First-principles data

Crystal	Space group	Case	Functional	Remark	Result	expt.
CsTbCdSe$_3$	Cmcm	-	optB88-vdW	4f levels left out	calculated E$_g$^dir 2.00 eV	band gap 2.6 eV (single crystal, (001) face)
LiSrBO3	P21/c	-	vdW-DF-cx	-	calculated E$_g$^dir 4.85 eV	-
GdVO$_4$	I4$_1$/amd	-	AM05	-	C$_{33}$ 303 GPa; C$_{44}$ 42.7 GPa; C$_{66}$ 15.1 GPa	-
O'3-NaNiO$_2$	C2/m	-	HSE06+D3	-	calculated E$_g$^dir 2.67 eV	-
tetragonal CsAuI3 perovskite	I4/mmm	on the r2SCAN+rVV10 structure	G₀W₀@r2SCAN, plus r2SCAN's shift by spin-orbit coupling	-	calculated E$_g$ 0.83 eV	optical gap 1.31 eV (distorted perovskite, optical reflectivity)
CeNi$_2$Al$_3$	P6/mmm	-	AM05	-	cell volume per atom 15.8 Å³/atom	-
CoTiO3	R-3	-	revPBE	in its own antiferromagnetic order	total magnetic moment per atom 0.00 μ_B/atom	-
Cd$_4$P$_2$I$_3$	Pbca	based on the r²SCAN-rVV10 crystal structure	G₀W₀@r2SCAN	-	calculated E$_g$ 2.52 eV	-
tetragonal KO2	I4/mmm	-	MS2	-	local spin moment on O 0.31 μB	-
Bi$_2$CdS$_4$	C2/m	-	OFR2	-	cell volume per atom 24.2 Å³/atom	-
Cr2GeC MAX phase	P63/mmc	-	r2SCAN+D4	-	local spin moment on Cr 1.98 μB	-
half-Heusler HfCoSb	-	-	r2SCAN+D4	-	bulk modulus B 156 GPa	-